Simulation summary

Ga2FeGe (Cmc2_1, no. 36) / r2SCAN / volume: 15 Å³ per atom